First-principles data

* Y4Ag (I4/m): HSE density of states within about 0.4 eV of the Fermi level 0.993 states/eV per atom
* Ti2ZnSb3 (P-4m2): SOGGA density of states within about 0.4 eV of the Fermi level 0.661 states/eV per atom
* TiNbWRu (Pmmm): AM05 density of states within about 0.4 eV of the Fermi level 0.629 states/eV per atom
* tetragonal perovskite SrRuO3 (I4/mcm), silicon substitutional on oxygen (6-fold site), 1 in 24: GGA-PBEsol density of states within about 0.4 eV of the Fermi level 0.516 states/eV per atom, spin polarisation near the Fermi level -14.09 %, net spin moment of the cell 12.81 μB, largest spin moment on one atom 1.101 μB
* Ti2NbMo5 (I4/mmm), Ta substituting for Nb, 1 in 4: r²SCAN density of states within about 0.4 eV of the Fermi level 0.992 states/eV per atom
* Cu3Au-type HfIr3: TM density of states within about 0.4 eV of the Fermi level 0.721 states/eV per atom
* L12 TiPt3 (Pm-3m), Al substituting for Pt, 1 in 24: r²SCAN density of states within about 0.4 eV of the Fermi level 0.843 states/eV per atom
* Pd5Ag2 (C2/c), lead substitutional on silver, 25% Pb: vdW-DF-cx density of states within about 0.4 eV of the Fermi level 1.039 states/eV per atom